DFT results

We ran r2SCAN+rVV10 on Ga1 Te4 Zr2 in #12 and found that its mean Bader basin volume (Ga) is 22.5 Å³, its mean Bader basin volume (Zr) is 15.4 Å³ and its mean Bader basin volume (Te) is 40.1 Å³.

We ran r²SCAN on Ag2 Ba1 In2 Mg2 in #166 and found that its mean Bader basin volume (Ba) is 32.1 Å³, its mean Bader basin volume (Mg) is 7.5 Å³, its mean Bader basin volume (Ag) is 30.3 Å³ and its mean Bader basin volume (In) is 37.5 Å³.

We ran r2SCAN+rVV10 on C₁₄H₁₀Cl₄Fe₂N₈ in #14 and found that its mean Bader basin volume (Fe) is 10.7 Å³, its mean Bader basin volume (C) is 9.0 Å³, its mean Bader basin volume (N) is 13.3 Å³, its mean Bader basin volume (H) is 5.1 Å³ and its mean Bader basin volume (Cl) is 29.1 Å³.

We ran r2SCAN+rVV10 on Se4 Y3 in #12 and found that its mean Bader basin volume (Y) is 15.7 Å³ and its mean Bader basin volume (Se) is 36.5 Å³.

We ran r2SCAN+U on Pb5Ti5O14 in P1 and found that its mean Bader basin volume (Pb) is 21.6 Å³, its mean Bader basin volume (Ti) is 8.1 Å³ and its mean Bader basin volume (O) is 13.4 Å³.

When Na6Ca3P4S16 in R3m is calculated with r²SCAN, the mean Bader basin volume (Na) is 9.7 Å³, the mean Bader basin volume (Ca) is 14.3 Å³, the mean Bader basin volume (P) is 10.3 Å³ and the mean Bader basin volume (S) is 31.0 Å³.

We ran r2SCAN+rVV10 on Ba1 Li1 S3 Sb1 in #55 and found that its mean Bader basin volume (Li) is 3.6 Å³, its mean Bader basin volume (Ba) is 26.6 Å³, its mean Bader basin volume (Sb) is 28.6 Å³ and its mean Bader basin volume (S) is 32.5 Å³.

We ran r²SCAN on Cu1 Dy3 S7 Si1 in #173 and found that its mean Bader basin volume (Dy) is 15.6 Å³, its mean Bader basin volume (Cu) is 12.5 Å³, its mean Bader basin volume (Si) is 5.3 Å³ and its mean Bader basin volume (S) is 25.0 Å³.

We ran r2SCAN+rVV10 on Cl8 Cs3 Mg1 Rb3 in #166 and found that its mean Bader basin volume (Cs) is 38.3 Å³, its mean Bader basin volume (Rb) is 28.2 Å³, its mean Bader basin volume (Mg) is 5.8 Å³ and its mean Bader basin volume (Cl) is 36.2 Å³.

We ran r²SCAN on Ba2 Pt1 Zn1 in #38 and found that its mean Bader basin volume (Ba) is 32.7 Å³, its mean Bader basin volume (Pt) is 38.0 Å³ and its mean Bader basin volume (Zn) is 28.3 Å³.

We ran r2SCAN+rVV10 on ZrTeS4 in Pmn21 and found that its mean Bader basin volume (Zr) is 12.6 Å³, its mean Bader basin volume (Te) is 18.9 Å³ and its mean Bader basin volume (S) is 28.2 Å³.

When Al12 Rh4 Sr3 in #194 is calculated with r²SCAN, the mean Bader basin volume (Sr) is 17.5 Å³, the mean Bader basin volume (Rh) is 33.9 Å³ and the mean Bader basin volume (Al) is 12.2 Å³.

We ran r²SCAN on B1 Ga1 Mo2 in #194 and found that its mean Bader basin volume (Mo) is 14.4 Å³, its mean Bader basin volume (Ga) is 16.0 Å³ and its mean Bader basin volume (B) is 9.2 Å³.

When CrCmOS₂ in #12 is calculated with r²SCAN, the mean Bader basin volume (Cr) is 9.4 Å³, the mean Bader basin volume (Cm) is 17.4 Å³, the mean Bader basin volume (O) is 11.4 Å³ and the mean Bader basin volume (S) is 22.2 Å³.

We ran r²SCAN on CsCuHgF6 in Imma and found that its mean Bader basin volume (Cs) is 35.9 Å³, its mean Bader basin volume (Cu) is 6.9 Å³, its mean Bader basin volume (Hg) is 18.2 Å³ and its mean Bader basin volume (F) is 14.5 Å³.

We ran r2SCAN+rVV10 on Br12 Pb7 Se1 in #148 and found that its mean Bader basin volume (Pb) is 25.2 Å³, its mean Bader basin volume (Se) is 33.2 Å³ and its mean Bader basin volume (Br) is 41.6 Å³.

When NaHg2TcO4 in I-4m2 is calculated with r2SCAN+rVV10, the mean Bader basin volume (Na) is 8.9 Å³, the mean Bader basin volume (Hg) is 42.7 Å³, the mean Bader basin volume (Tc) is 10.7 Å³ and the mean Bader basin volume (O) is 18.9 Å³.

When In1 Ir1 Sm1 in #189 is calculated with r²SCAN, the mean Bader basin volume (Sm) is 18.2 Å³, the mean Bader basin volume (Ir) is 27.1 Å³ and the mean Bader basin volume (In) is 20.3 Å³.

When Ba1 In3 Mg2 in #63 is calculated with r²SCAN, the mean Bader basin volume (Ba) is 32.6 Å³, the mean Bader basin volume (Mg) is 8.6 Å³ and the mean Bader basin volume (In) is 41.1 Å³.

When C₁₈H₁₄Cl₂N₂Zn in #2 is calculated with r2SCAN+rVV10, the mean Bader basin volume (N) is 13.6 Å³, the mean Bader basin volume (H) is 6.3 Å³, the mean Bader basin volume (Zn) is 11.4 Å³, the mean Bader basin volume (C) is 10.6 Å³ and the mean Bader basin volume (Cl) is 34.2 Å³.

When Mn1 O1 Se1 Sr1 in #11 is calculated with r²SCAN, the mean Bader basin volume (Sr) is 19.5 Å³, the mean Bader basin volume (Mn) is 14.1 Å³, the mean Bader basin volume (O) is 17.5 Å³ and the mean Bader basin volume (Se) is 38.1 Å³.

We ran r²SCAN on MnPd15Au4 in P4/mmm and found that its mean Bader basin volume (Mn) is 10.8 Å³, its mean Bader basin volume (Pd) is 15.3 Å³ and its mean Bader basin volume (Au) is 17.2 Å³.

We ran r2SCAN+U on KLiMnO2 in C2/m and found that its mean Bader basin volume (K) is 18.4 Å³, its mean Bader basin volume (Li) is 2.9 Å³, its mean Bader basin volume (Mn) is 12.4 Å³ and its mean Bader basin volume (O) is 16.7 Å³.

We ran r²SCAN on La2TiIr4Si3 in P-4m2 and found that its mean Bader basin volume (La) is 19.7 Å³, its mean Bader basin volume (Ti) is 10.3 Å³, its mean Bader basin volume (Ir) is 23.2 Å³ and its mean Bader basin volume (Si) is 12.5 Å³.

We ran r²SCAN on SrPd2P2 in P4/mmm and found that its mean Bader basin volume (Sr) is 16.9 Å³, its mean Bader basin volume (Pd) is 18.3 Å³ and its mean Bader basin volume (P) is 18.0 Å³.

When C₁₀H₁₄CdN₄O₄ in #2 is calculated with r2SCAN+rVV10, the mean Bader basin volume (Cd) is 14.7 Å³, the mean Bader basin volume (C) is 9.7 Å³, the mean Bader basin volume (O) is 15.8 Å³, the mean Bader basin volume (N) is 12.2 Å³ and the mean Bader basin volume (H) is 5.9 Å³.

We ran r2SCAN+rVV10 on GeTe in R-3m and found that its mean Bader basin volume (Ge) is 19.7 Å³ and its mean Bader basin volume (Te) is 37.3 Å³.

We ran r²SCAN on B1 Ca1 Pd2 Rh1 in #123 and found that its mean Bader basin volume (Ca) is 12.0 Å³, its mean Bader basin volume (Rh) is 19.1 Å³, its mean Bader basin volume (Pd) is 18.7 Å³ and its mean Bader basin volume (B) is 6.9 Å³.

We ran r2SCAN+rVV10 on Pb2 Se6 Sn1 Sr3 in #12 and found that its mean Bader basin volume (Sr) is 19.4 Å³, its mean Bader basin volume (Pb) is 25.9 Å³, its mean Bader basin volume (Sn) is 24.7 Å³ and its mean Bader basin volume (Se) is 36.7 Å³.

When Ag2 Ga1 Zn2 in #127 is calculated with r²SCAN, the mean Bader basin volume (Ag) is 18.4 Å³, the mean Bader basin volume (Zn) is 14.3 Å³ and the mean Bader basin volume (Ga) is 19.8 Å³.

We ran r2SCAN+U on Ba2 O6 U1 Y1 in #87 and found that its mean Bader basin volume (Ba) is 23.9 Å³, its mean Bader basin volume (Y) is 12.2 Å³, its mean Bader basin volume (U) is 14.9 Å³ and its mean Bader basin volume (O) is 15.0 Å³.

When Cu1 Mn1 Pd6 in #225 is calculated with r²SCAN, the mean Bader basin volume (Mn) is 10.6 Å³, the mean Bader basin volume (Pd) is 15.7 Å³ and the mean Bader basin volume (Cu) is 11.4 Å³.